* NaPd2 (space group Fd-3m, cubic): DFT (r2SCAN) ρ(300 K) 9.9 uOhm cm
* KBe2Sb2 (space group I4/mmm, tetragonal): DFT (r2SCAN) ρ(300 K) 34.4 uOhm cm
* Rh2ZnIn (space group Fm-3m, cubic): DFT (PBEsol) ρ(300 K) 3.6 uOhm cm
* Pd3Hg2 (space group I4/mmm): DFT (r2SCAN) ρ(300 K) 3.4 uOhm cm
* ZrSiAs (space group P4/nmm, tetragonal): DFT (PBEsol) ρ(300 K) 17.9 uOhm cm
* LaCoC2 (space group Amm2, orthorhombic): DFT (PBEsol) ρ(300 K) 75.1 uOhm cm
* NbRu3H (space group Pm-3m, cubic): DFT (r2SCAN) ρ(300 K) 11.4 uOhm cm
* Li2PtSn (space group F-43m, cubic): DFT (r2SCAN) ρ(300 K) 9.1 uOhm cm
* LiAl2 (space group I4/mmm, tetragonal): DFT (PBEsol) ρ(300 K) 7.4 uOhm cm
* Ni2ZrSb (space group P63/mmc): DFT (PBEsol) ρ(300 K) 52.1 uOhm cm
* Ba2Hg (space group I4/mmm): DFT (r2SCAN) ρ(300 K) 39.3 uOhm cm
* NaTaWB6 (space group R3m, rhombohedral): DFT (r2SCAN) ρ(300 K) 15.9 uOhm cm
* YbRhIn5 (space group P4/mmm): DFT (r2SCAN) ρ(300 K) 13.0 uOhm cm
* ScNiGa5 (space group P4/mmm, tetragonal): DFT (PBEsol) ρ(300 K) 13.9 uOhm cm
* LaPd2P2 (space group I4/mmm, tetragonal): DFT (r2SCAN) ρ(300 K) 28.9 uOhm cm
* Li2PdPtH2 (space group Cmmm): DFT (r2SCAN) ρ(300 K) 4.3 uOhm cm